Simulation summary

Compound  Symmetry  Case  Functional  Remark  Result
InGaZnO<sub>4</sub> (IGZO)  P2/m  Hf<sub>In</sub>–W<sub>In</sub>, atomically ordered alloy  r2SCAN  Hf_In–W_In(+4) may not be converged; W_In(+3) may not be converged  pair binding energy ((Hf<sub>In</sub>–W<sub>In</sub>)<sup>••••</sup> formed from Hf<sub>In</sub><sup>•</sup> + W<sub>In</sub><sup>•••</sup>, positive = bound) -0.53 eV
K<sub>6</sub>Na<sub>3</sub>GaSb<sub>4</sub>  P6<sub>3</sub>/mmc  point defect K<sub>Na</sub>, at the defect's most favorable μ limit  r2SCAN+rVV10 with HSE06 band edges  -  midgap formation energy 0.03 eV
CaGa<sub>2</sub>Se<sub>4</sub> (calcium selenogallate)  Fddd  point defect Va<sub>Se</sub>, 32h site at (0.0, 0.25, 0.66)  r2SCAN with HSE06 band edges  further charges may be stable  (0/2+) CTL above the VBM 1.25 eV; (0/2+) CTL below the CBM 1.79 eV; acceptor ionization energy (1−/0) 2.28 eV; (1−/0) CTL below the CBM 0.75 eV; (2−/1−) CTL above the VBM 2.45 eV; (2−/1−) CTL below the CBM 0.59 eV
BaSr3O4  Cmmm  Li on Sr's site, site 4f at 0.25 0.25 0.5, in the growth that favours it most  r2SCAN with HSE06 band edges  -  midgap formation energy 0.27 eV
B1 cadmium sulphide  -  point defect Y<sub>Cd</sub>  DD-RSH-CAM  -  (0/1+) CTL above the VBM 1.57 eV; donor ionization energy (0/1+) 0.00 eV
(211)-oriented YCu<sub>7</sub>O<sub>12</sub> surface  Im-3  top layer O, then 2 Cu (out of YCu<sub>3</sub>) and O, from the bulk band edges  r2SCAN  -  EA 6.14 eV
La<sub>2</sub>NiPt<sub>0.5</sub>Ti<sub>0.5</sub>O<sub>6</sub>  P2<sub>1</sub>/c  randomly substituted solid solution  r2SCAN+U  -  mean Pt–O NN distance 2.02 Å; mean Ti–O NN distance 1.97 Å
HfZrO<sub>4</sub> (HZO)  Pc  La<sub>Zr</sub>–Y<sub>Zr</sub>, atomically ordered alloy  PBE0  the host may rearrange around La_Zr–Y_Zr(+2); the host may rearrange around La_Zr–Y_Zr(+1)  (1+/2+) CTL above the VBM 0.83 eV
Ca3MgO4  Cmmm  Tb on Ca's site, site 4f at 0.25 0.25 0.5, in the growth that favours it most  r2SCAN with HSE06 band edges  further charges may be stable  formation energy at the VBM for charge state +1 -4.24 eV; formation energy at the VBM for charge state -1 6.62 eV
Cs2GeCl6  Fm-3m  Cl vacancy, in the growth that favours it most  r2SCAN+rVV10 with HSE06 band edges  -  formation energy at the VBM for charge state +1 -1.78 eV; formation energy at the VBM for charge state 0 0.75 eV; formation energy at the VBM for charge state -1 3.83 eV
(110)-oriented NaCl-type scandium monosulfide surface  -  top layer ScS, then ScS  r2SCAN  -  work function φ 2.94 eV
hexagonal lanthana  -  interstitial H (H<sub>i</sub>) diffusion, charge state +1  RPA+ on HSE06's orbitals  this method missed its lab check  E<sub>mig</sub> (within the (0 0 1) plane) 0.48 eV
(001)-oriented double perovskite Ca<sub>2</sub>CoTeO<sub>6</sub> surface  -  top layer 2 O, then CoTe, from the bulk band edges  r2SCAN+U  -  EA 3.36 eV
Ce<sub>2</sub>O<sub>2</sub>Te (cerium oxytelluride)  I4/mmm  (101) facet, top layer a half-occupied layer of Te, then O  r2SCAN  -  average surface stress (f<sub>xx</sub> + f<sub>yy</sub>)/2 (positive in tension) 0.2 N/m
(100)-oriented Na<sub>2</sub>Pr<sub>4</sub>O<sub>2</sub>Cl<sub>9</sub> surface  P2<sub>1</sub>/m  top layer 4 Cl, then 2 Na  r2SCAN  4f levels left out  average surface stress (f<sub>xx</sub> + f<sub>yy</sub>)/2 (positive in tension) 0.4 N/m
RbH<sub>2</sub>PO<sub>3</sub> (rubidium dihydrogen phosphite)  P2<sub>1</sub>/c  point defect Tb<sub>Rb</sub>, 4e (0.05, 0.02, 0.23)  r2SCAN with HSE06 band edges  further charges may be stable; 4f levels left out  (0/2+) CTL above the VBM 4.94 eV; (0/2+) CTL below the CBM 3.16 eV